Formula & Symmetry & System & Functional & Remark & Electron affinity [eV] & expt. \\
\hline
ordered MoTe1.25Se0.5S0.25 & - & isolated sheet & r2SCAN meta-GGA & doubtful & 3.9 & - \\
ordered GaSe0.75S0.25 & Pmc21, no. 26 & isolated sheet, 2-layer-thick film & r2SCAN-L & doubtful & 3.8 & - \\
CaZnGe & P63/mmc & (11-20) surface, 8.5 Å film & vdW-DF3-opt1 & - & 3.6 & - \\
HgPb2Br4(110) surface & C2/m, no. 12 & 12.7 Å thin film & HSE06 hybrid DFT & - & 3.7 & - \\
BaAl2S4 & P4/nbm & (100) surface, 3.8 Å film & r2SCAN+SOC & - & 2.6 & - \\
KNOF2 & Pnma & (100) surface, 10.3 Å film & r2SCAN meta-GGA & - & 3.5 & - \\
KNaCu2Te2 & P-3m1 & (11-20) surface, 6.6 Å film & HISS & - & 2.4 & - \\
Sn4GeSSe9 & Cm & sheet, 1 layer & optB88-vdW & doubtful & 5.5 & - \\
Ruddlesden-Popper Ba2ZrO4(100) surface & I4/mmm, no. 139 & 10.4 Å thin film & SOGGA & - & 1.1 & - \\
LiAgSO4(100) surface & I-4, no. 82 & 10.1 Å thin film & WC & - & 3.7 & - \\
RbTiSe2(001) surface & C2/c, no. 15 & 11.0 Å thin film & r2SCAN meta-GGA & - & 4.0 & - \\
copper metagermanate(010) surface & P21/c, no. 14 & 13.5 Å thin film & r2SCAN+D3(BJ) & - & 6.1 & - \\
ZrS2I2 & C2/m, no. 12 & isolated sheet, 4-layer-thick film & TASK & - & 4.3 & - \\
CdZn4Se2Te3 & Cm & (010) surface, 6.3 Å film & vdW-DF2 & - & 4.2 & - \\
KTlCl2(11-20) surface & R3m, no. 160 & 8.7 Å thin film & r2SCAN meta-GGA & - & 1.5 & - \\
Sr2HfPbO6 & P21/c & (010) surface, 5.9 Å film & HSE06 hybrid DFT & - & 2.7 & - \\
TiS2I2 & P-1 & sheet, 2 layers & DFT-LDA & - & 5.3 & - \\
manganese monoselenide(10-10) surface & P63mc, no. 186 & 7.2 Å thin film & SCAN+rVV10 & not the ground state & 4.0 & - \\
Al3B2P4As(010) surface & Cm, no. 8 & 7.1 Å thin film & HISS+SOC & - & 4.2 & - \\
Ga2S2Te(010) surface & Cc, no. 9 & 10.4 Å thin film & DFT-LDA & - & 4.7 & - \\
NbGaF6 & Fm-3m & (001) surface, 13.4 Å film & DFT-LDA & - & 4.8 & - \\
Cu2ZrSSeTe(001) surface & C2/m, no. 12 & 14.0 Å thin film & HSEsol & - & 3.7 & - \\
SnS & Cmc21 & sheet, 3 layers & DFT-LDA & - & 3.7 & SnS (Pnma): electron affinity = 3.65 eV (single crystal, 300 K, XPS and IPES) \\
In2MnNiO6(010) surface & P21/c, no. 14 & 5.3 Å thin film & GGA-PBEsol & - & 5.2 & - \\